{"compound": "polar orthorhombic (Pca21) HfO2 with N on 3.12% of the anion sites and compensating vacancies on 1.56% of the O sites", "system": "(001) film at +2% biaxial strain, Hf32O61N2 cell, single domain, axis 1 the long one and 3 along the polarization as counted from fluorite", "method": "DFT-LDA", "remark": "not checked against measurements", "elastic constant C11 [GPa]": 341, "elastic constant C22 [GPa]": 389, "elastic constant C33 [GPa]": 377, "elastic constant C23 [GPa]": 124, "elastic constant C13 [GPa]": 106, "elastic constant C12 [GPa]": 116}
{"compound": "polar orthorhombic (Pca21) ZrO2 with Er on 6.25% of the cation sites and compensating vacancies on 1.56% of the O sites", "system": "(111) film at -2% biaxial strain, one quasi-random Zr30Er2O63 cell, single domain, axis 1 the long one and 3 along the polarization as counted from fluorite", "method": "r2SCAN meta-GGA", "remark": "not checked against measurements", "elastic constant C11 [GPa]": 383, "elastic constant C22 [GPa]": 388, "elastic constant C33 [GPa]": 384, "elastic constant C23 [GPa]": 135, "elastic constant C13 [GPa]": 130, "elastic constant C12 [GPa]": 165}
{"compound": "scandium-doped wurtzite GaN (16.7% of cation sites)", "system": "(0001) growth plane, +3% biaxial strain, one quasi-random Ga40Sc8N48 simulation cell, free of domain walls", "method": "DFT (PBEsol)", "remark": "not checked against measurements", "elastic constant C11 [GPa]": 264, "elastic constant C12 [GPa]": 99, "elastic constant C13 [GPa]": 97, "elastic constant C33 [GPa]": 234, "elastic constant C44 [GPa]": 87}
{"compound": "cation-codoped polar orthorhombic HfO2 containing In (6.25% of cation sites) and Nb (6.25% of cation sites)", "system": "stress-free, one Hf28In2Nb2O64 SQS, monodomain, 1 = long axis, 3 = polarization direction with fluorite as the nonpolar reference", "method": "DFT-LDA", "remark": "not checked against measurements", "elastic constant C11 [GPa]": 409, "elastic constant C22 [GPa]": 408, "elastic constant C33 [GPa]": 392, "elastic constant C23 [GPa]": 140, "elastic constant C13 [GPa]": 128, "elastic constant C12 [GPa]": 166}
{"compound": "polar orthorhombic Hf0.5Zr0.5O2 (space group 29) with cation-site Mg at 3.12% and compensating O vacancies on 1.56% of the O sublattice", "system": "stress-free, one Zr16Hf15MgO63 SQS, monodomain, 1 = long axis, 3 = polarization direction with fluorite as the nonpolar reference", "method": "DFT-LDA", "remark": "not checked against measurements", "elastic constant C11 [GPa]": 394, "elastic constant C22 [GPa]": 394, "elastic constant C33 [GPa]": 388, "elastic constant C23 [GPa]": 135, "elastic constant C13 [GPa]": 129, "elastic constant C12 [GPa]": 161}
{"compound": "beryllium-doped wurtzite Zn0.67Mg0.33O (16.7% of cation sites)", "system": "σ = 0, monodomain, single SQS configuration, Zn24Mg16Be8O48", "method": "r2SCAN meta-GGA", "remark": "not checked against measurements", "elastic constant C11 [GPa]": 223, "elastic constant C12 [GPa]": 119, "elastic constant C13 [GPa]": 108, "elastic constant C33 [GPa]": 210, "elastic constant C44 [GPa]": 53}
{"compound": "Ca and Ti co-doped wurtzite GaN (16.7% and 16.7% of cation sites, respectively)", "system": "(0001) growth plane, 0% biaxial strain, one quasi-random Ga32Ca8Ti8N48 simulation cell, free of domain walls", "method": "r2SCAN+rVV10", "remark": "not checked against measurements", "elastic constant C11 [GPa]": 262, "elastic constant C12 [GPa]": 129, "elastic constant C13 [GPa]": 110, "elastic constant C33 [GPa]": 242, "elastic constant C44 [GPa]": 68}
{"compound": "Pca2₁ ZrO2 with 6.25% Ce on the cation sites", "system": "single-domain (001) epitaxial film at +2% in-plane biaxial strain, single Zr30Ce2O64 SQS, 1 ∥ long axis, 3 ∥ polarization defined relative to the fluorite phase", "method": "r2SCAN+rVV10", "remark": "not checked against measurements", "elastic constant C11 [GPa]": 244, "elastic constant C22 [GPa]": 354, "elastic constant C33 [GPa]": 336, "elastic constant C23 [GPa]": 109, "elastic constant C13 [GPa]": 71, "elastic constant C12 [GPa]": 75}
{"compound": "scandium-doped wurtzite AlN (29.2% of cation sites)", "system": "σ = 0, monodomain, single SQS configuration, Al34Sc14N48", "method": "DFT-LDA", "elastic constant C11 [GPa]": 319, "elastic constant C12 [GPa]": 156, "elastic constant C13 [GPa]": 139, "elastic constant C33 [GPa]": 214, "elastic constant C44 [GPa]": 102}
{"compound": "wurtzite GaN with Sc on 25% of the cation sites", "system": "(0001) film at -2% biaxial strain, one quasi-random Ga36Sc12N48 cell, single domain", "method": "r2SCAN+rVV10", "remark": "not checked against measurements", "elastic constant C11 [GPa]": 322, "elastic constant C12 [GPa]": 161, "elastic constant C13 [GPa]": 129, "elastic constant C33 [GPa]": 316, "elastic constant C44 [GPa]": 71}
{"compound": "polar orthorhombic ZrO2 (space group 29) with cation-site Sr at 6.25% and compensating O vacancies on 3.12% of the O sublattice", "system": "single-domain (111) epitaxial film at 0% in-plane biaxial strain, single Zr30Sr2O62 SQS, 1 ∥ long axis, 3 ∥ polarization defined relative to the fluorite phase", "method": "DFT-LDA", "remark": "not checked against measurements", "elastic constant C11 [GPa]": 359, "elastic constant C22 [GPa]": 344, "elastic constant C33 [GPa]": 344, "elastic constant C23 [GPa]": 119, "elastic constant C13 [GPa]": 125, "elastic constant C12 [GPa]": 152}
{"compound": "polar orthorhombic (Pca21) Hf0.5Zr0.5O2 with Al on 6.25% of the cation sites, Sc on 6.25% of the cation sites and compensating vacancies on 3.12% of the O sites", "system": "stress-free, one quasi-random Hf14Zr14Al2Sc2O62 cell, single domain, axis 1 the long one and 3 along the polarization as counted from fluorite", "method": "DFT-LDA", "remark": "not checked against measurements; a more distorted form of the stress-free polar phase is lower", "elastic constant C11 [GPa]": 367, "elastic constant C22 [GPa]": 390, "elastic constant C33 [GPa]": 377, "elastic constant C23 [GPa]": 133, "elastic constant C13 [GPa]": 123, "elastic constant C12 [GPa]": 155}
{"compound": "Ca and Sn co-doped wurtzite AlN (16.7% and 16.7% of cation sites, respectively)", "system": "σ = 0, monodomain, single SQS configuration, Al32Ca8Sn8N48", "method": "HSE06 hybrid DFT", "remark": "not checked against measurements", "elastic constant C11 [GPa]": 285, "elastic constant C12 [GPa]": 119, "elastic constant C13 [GPa]": 102, "elastic constant C33 [GPa]": 266, "elastic constant C44 [GPa]": 82}
{"compound": "polar orthorhombic ZrO2 (space group 29) with cation-site Ba at 6.25% and compensating O vacancies on 3.12% of the O sublattice", "system": "single-domain (001) epitaxial film at +2% in-plane biaxial strain, single Zr30Ba2O62 SQS, 1 ∥ long axis, 3 ∥ polarization defined relative to the fluorite phase", "method": "DFT (PBEsol)", "remark": "not checked against measurements", "elastic constant C11 [GPa]": 215, "elastic constant C22 [GPa]": 264, "elastic constant C33 [GPa]": 277, "elastic constant C23 [GPa]": 71, "elastic constant C13 [GPa]": 59, "elastic constant C12 [GPa]": 51}
{"compound": "wurtzite GaN with Dy on 16.7% of the cation sites", "system": "stress-free, one quasi-random Ga40Dy8N48 cell, single domain", "method": "HSE06 hybrid DFT", "remark": "not checked against measurements", "elastic constant C11 [GPa]": 292, "elastic constant C12 [GPa]": 130, "elastic constant C13 [GPa]": 111, "elastic constant C33 [GPa]": 287, "elastic constant C44 [GPa]": 80}
{"compound": "wz-ZnO with Al and compensating vacancies on 8.33% and 4.17% of the cation lattice sites, respectively", "system": "σ = 0, monodomain, single SQS configuration, Zn42Al4O48", "method": "HSE06 hybrid DFT", "remark": "not checked against measurements", "elastic constant C11 [GPa]": 198, "elastic constant C12 [GPa]": 107, "elastic constant C13 [GPa]": 92, "elastic constant C33 [GPa]": 198, "elastic constant C44 [GPa]": 43}
{"compound": "wurtzite AlN with La on 16.7% of the cation sites", "system": "(0001) film at +1% biaxial strain, one quasi-random Al40La8N48 cell, single domain", "method": "r2SCAN+rVV10", "remark": "not checked against measurements", "elastic constant C11 [GPa]": 276, "elastic constant C12 [GPa]": 122, "elastic constant C13 [GPa]": 102, "elastic constant C33 [GPa]": 295, "elastic constant C44 [GPa]": 83}
{"compound": "Be and Si co-doped wurtzite GaN (25% and 25% of cation sites, respectively)", "system": "σ = 0, monodomain, single SQS configuration, Ga24Be12Si12N48", "method": "DFT-LDA", "remark": "not checked against measurements", "elastic constant C11 [GPa]": 389, "elastic constant C12 [GPa]": 126, "elastic constant C13 [GPa]": 100, "elastic constant C33 [GPa]": 434, "elastic constant C44 [GPa]": 113}
{"compound": "zinc-doped wurtzite BeO (16.7% of cation sites)", "system": "σ = 0, monodomain, single SQS configuration, Be40Zn8O48", "method": "r2SCAN meta-GGA", "remark": "not checked against measurements", "elastic constant C11 [GPa]": 382, "elastic constant C12 [GPa]": 131, "elastic constant C13 [GPa]": 105, "elastic constant C33 [GPa]": 410, "elastic constant C44 [GPa]": 114}
{"compound": "gallium-doped wurtzite Al0.75Sc0.25N (16.7% of cation sites)", "system": "(0001) growth plane, -1% biaxial strain, one quasi-random Al28Sc12Ga8N48 simulation cell, free of domain walls", "method": "r2SCAN+rVV10", "remark": "not checked against measurements", "elastic constant C11 [GPa]": 336, "elastic constant C12 [GPa]": 156, "elastic constant C13 [GPa]": 130, "elastic constant C33 [GPa]": 285, "elastic constant C44 [GPa]": 94}
{"compound": "boron-doped wurtzite Al0.67Sc0.33N (16.7% of cation sites)", "system": "(0001) growth plane, -1% biaxial strain, one quasi-random Al24Sc16B8N48 simulation cell, free of domain walls", "method": "r2SCAN meta-GGA", "remark": "not checked against measurements", "elastic constant C11 [GPa]": 299, "elastic constant C12 [GPa]": 159, "elastic constant C13 [GPa]": 124, "elastic constant C33 [GPa]": 228, "elastic constant C44 [GPa]": 90}
{"compound": "antimony-doped wurtzite GaN (4.17% of cation sites)", "system": "σ = 0, monodomain, single SQS configuration, Ga46Sb2N48", "method": "DFT (PBEsol)", "remark": "not checked against measurements", "elastic constant C11 [GPa]": 320, "elastic constant C12 [GPa]": 123, "elastic constant C13 [GPa]": 94, "elastic constant C33 [GPa]": 343, "elastic constant C44 [GPa]": 84}
{"compound": "Pca2₁ Hf0.25Zr0.75O2 with 3.12% Ce on the cation sites", "system": "stress-free, one Zr24Hf7CeO64 SQS, monodomain, 1 = long axis, 3 = polarization direction with fluorite as the nonpolar reference", "method": "r2SCAN meta-GGA", "remark": "not checked against measurements", "elastic constant C11 [GPa]": 356, "elastic constant C22 [GPa]": 390, "elastic constant C33 [GPa]": 381, "elastic constant C23 [GPa]": 128, "elastic constant C13 [GPa]": 105, "elastic constant C12 [GPa]": 138}
{"compound": "beryllium-doped wurtzite ZnO (25% of cation sites)", "system": "(0001) growth plane, -3% biaxial strain, one quasi-random Zn36Be12O48 simulation cell, free of domain walls", "method": "DFT-LDA", "remark": "not checked against measurements", "elastic constant C11 [GPa]": 268, "elastic constant C12 [GPa]": 157, "elastic constant C13 [GPa]": 134, "elastic constant C33 [GPa]": 318, "elastic constant C44 [GPa]": 46}